Simulation summary

## B20 RuSi
r2SCAN meta-GGA results
bulk modulus: 222 GPa

## Cu₂NbO₄F in P2₁/c, no. 14
r2SCAN meta-GGA results
computed band gap: 0.46 eV

## Fe₇Al(1 3 0) in C2/m, no. 12
r2SCAN meta-GGA results
work function: 3.91 eV

## HfNi3 in Pm-3m
r2SCAN meta-GGA results
net magnetic moment: 0.00 μB/atom

## TaSi in C2/m, no. 12
r2SCAN meta-GGA results
formation energy: -0.45 eV/atom

## ScZr3N5 in Cmcm
r2SCAN meta-GGA results
formation energy: -1.86 eV/atom

## Ba₃V₄Ag₃ in Cmmm, no. 65
r2SCAN meta-GGA results
largest atomic moment: 2.22 μB
magnetisation: 0.00 T
size of the spin polarisation at Fermi level: 0.00 %

## ScAg₃GaBi₃ in P6₃/mmc, no. 194
r²SCAN+rVV10 results
volume: 23.9 Å³/atom

## Cu₃PdO₄ in Pmmm, no. 47
r²SCAN+U results
density: 6.65 g/cm³
energy above competing phases: 28 meV/atom
states at Fermi level: 0.19 per eV per atom

## Li₂RhGeO₆ in Pnn2, no. 34
r2SCAN meta-GGA results
bulk modulus: 124 GPa

## Ni4RhIn in P3m1, (01-11) surface
r2SCAN meta-GGA results
surface energy: 1.69 J/m2

## Li₂PdS₂ in Immm, no. 71
r2SCAN meta-GGA results
density: 3.35 g/cm³
energy above competing phases: 93 meV/atom
cohesive energy: 3.63 eV/atom

## Ge₂ON₂ in C2/m, no. 12
r²SCANh results
computed band gap: 2.30 eV

## Cs3BaSrAu4Bi in R3m
r²SCAN+rVV10 results
formation energy: -0.56 eV/atom

## MnAl₃Ge in Pmm2, no. 25
r2SCAN meta-GGA results
formation energy: -0.08 eV/atom

## Ba₆Ni₅O₁₅ in R32, no. 155
r²SCAN+U results
remark: the magnetic order is undecided
net magnetic moment: 0.08 μB/atom